Computed values

compound	symmetry	case	method	result
Co$_{2}$ZrSi$_{2}$ (cobalt zirconium silicide)	I4/mmm	-	WC+SOC	density of states within about 0.4 eV of the Fermi level 0.583 states/eV per atom
Au$_{4}$AgZn$_{2}$Al intermetallic	R$\bar{3}$m	neutral antisite gold on the zinc sublattice (AuZn), 32-atom host supercell	GGA-PBEsol	density of states within about 0.4 eV of the Fermi level 0.273 states/eV per atom
Sr$_{2}$IrAuC (strontium iridium gold carbide)	P4/mmm	barium dopant on a strontium site (BaSr), 1 of 12 replaced	MS0	density of states within about 0.4 eV of the Fermi level 0.346 states/eV per atom
V$_{7}$Zn intermetallic	R$\bar{3}$m	-	HSE03	density of states within about 0.4 eV of the Fermi level 0.846 states/eV per atom
YPd4Au3	Pmma	Cd substituting for Pd (site 1 of 2), 1 in 16	GGA-PBEsol	density of states within about 0.4 eV of the Fermi level 0.347 states/eV per atom
Nb$_{2}$RhCo$_{2}$ intermetallic	P4/mbm	silver dopant on a rhodium site (AgRh), 1 of 6 replaced	SG4	density of states within about 0.4 eV of the Fermi level 0.805 states/eV per atom
VReMoO$_{8}$ (vanadium rhenium molybdenum oxide)	P3m1	-	PBEsol+SOC	density of states within about 0.4 eV of the Fermi level 0.297 states/eV per atom; largest spin moment on one atom 1.482 μB; largest orbital moment on one atom, in size 0.059 μB
PtTiNb$_{2}$S$_{8}$ (platinum titanium niobium sulfide)	P3m1	tungsten dopant on a niobium site (WNb) (site 2 of 2), 1 of 8 replaced	rVV10	density of states within about 0.4 eV of the Fermi level 0.399 states/eV per atom
HfCu$_{4}$Zn intermetallic	F$\bar{4}$3m	neutral hafnium vacancy (VHf), 24-atom host supercell	HSE	density of states within about 0.4 eV of the Fermi level 0.340 states/eV per atom
vanadium aluminum carbide MAX phase	-	palladium dopant on an aluminum site ($\mathrm{Pd_{Al}}$), 1 of 8 replaced	GGA-PBEsol	density of states within about 0.4 eV of the Fermi level 0.579 states/eV per atom
Sc$_{2}$Ni$_{3}$Si (scandium nickel silicide)	P6$_{3}$/mmc	neutral scandium vacancy (VSc), 36-atom host supercell	HSE	density of states within about 0.4 eV of the Fermi level 0.396 states/eV per atom
La4PdAg3	Pmm2	-	v2-sregTM	density of states within about 0.4 eV of the Fermi level 1.029 states/eV per atom
Au	Im-3m	Ti substituting for Au, 1 in 32	r²SCAN	density of states within about 0.4 eV of the Fermi level 0.296 states/eV per atom
Y$_{4}$PdAg$_{2}$Ga intermetallic	R$\bar{3}$m	cadmium dopant on a gallium site (CdGa), 1 of 4 replaced	r²SCAN+rVV10	density of states within about 0.4 eV of the Fermi level 0.611 states/eV per atom
InNiSb (indium nickel antimonide)	F$\bar{4}$3m	neutral antimony vacancy (VSb), 24-atom host supercell	rVV10	density of states within about 0.4 eV of the Fermi level 0.426 states/eV per atom
Mn5Si3-type Si$_{3}$Zr$_{5}$	P6$_{3}$/mcm	gold dopant on a zirconium site (AuZr) (8-fold site), 1 of 20 replaced	HSE	density of states within about 0.4 eV of the Fermi level 0.408 states/eV per atom
Ca$_{5}$Mg intermetallic	P$\bar{6}$m2	neutral interstitial hydrogen atom ($\mathrm{H_{i}}$), 24-atom host supercell	GGA-PBEsol	density of states within about 0.4 eV of the Fermi level 1.131 states/eV per atom
Nb$_{4}$WAl intermetallic	C2/m	-	HSE12s	density of states within about 0.4 eV of the Fermi level 0.755 states/eV per atom
Ca$_{3}$Au$_{2}$Ga$_{7}$ intermetallic	C2/m	hafnium dopant on a calcium site (HfCa) (16-fold site), 1 of 9 replaced	HSE	density of states within about 0.4 eV of the Fermi level 0.289 states/eV per atom
ScHfPtPd intermetallic	F$\bar{4}$3m	neutral platinum vacancy (VPt), 32-atom host supercell	GGA-PBEsol	density of states within about 0.4 eV of the Fermi level 0.875 states/eV per atom
ZrTi4VN6	P1	-	GGA-PBEsol	density of states within about 0.4 eV of the Fermi level 0.449 states/eV per atom
Sc$_{3}$Bi$_{2}$Te (scandium bismuth telluride)	C2/c	-	SOGGA	density of states within about 0.4 eV of the Fermi level 0.503 states/eV per atom
Ti$_{2}$TaRu$_{6}$Al$_{3}$ intermetallic	P$\bar{3}$m1	-	r²SCAN	density of states within about 0.4 eV of the Fermi level 0.685 states/eV per atom
Hf$_{2}$Se$_{3}$ (hafnium selenide)	P$\bar{3}$1c	-	MS2	density of states within about 0.4 eV of the Fermi level 0.413 states/eV per atom
TiAl3-type InPd$_{3}$	-	yttrium dopant on an indium site (YIn), 20% Y-doped	LDA (VWN)	density of states within about 0.4 eV of the Fermi level 0.515 states/eV per atom
SeTaTe$_{3}$Zr	P3m1	neutral antisite tantalum on the zirconium sublattice (TaZr), 24-atom host supercell	TM	density of states within about 0.4 eV of the Fermi level 0.499 states/eV per atom
Sr$_{2}$Ir$_{4}$SnSb$_{3}$ (strontium iridium tin antimonide)	P$\bar{4}$m2	neutral antimony vacancy (VSb) (4-fold site), 30-atom host supercell	r²SCAN+SOC	density of states within about 0.4 eV of the Fermi level 0.579 states/eV per atom
Sc3Zn2Ga	P4/mmm	neutral Sc-on-Zn antisite, 24-atom cell	HISS	density of states within about 0.4 eV of the Fermi level 0.615 states/eV per atom
Hf$_{2}$TaPt$_{9}$ intermetallic	P4/mmm	-	r²SCAN	density of states within about 0.4 eV of the Fermi level 0.582 states/eV per atom
Y$_{5}$Ge$_{3}$ (yttrium germanide)	P6$_{3}$/mcm	silicon dopant on a germanium site (SiGe), 1 of 12 replaced	r²SCAN	density of states within about 0.4 eV of the Fermi level 0.531 states/eV per atom
IrCu$_{2}$ intermetallic	P$\bar{3}$m1	silver dopant on a copper site (AgCu), 1 of 18 replaced	r²SCAN	density of states within about 0.4 eV of the Fermi level 0.640 states/eV per atom
Ba$_{2}$YPdO$_{6}$ (barium yttrium palladium oxide)	Fm$\bar{3}$m	lanthanum dopant on an yttrium site (LaY), 1 of 4 replaced	r²SCAN	density of states within about 0.4 eV of the Fermi level 0.781 states/eV per atom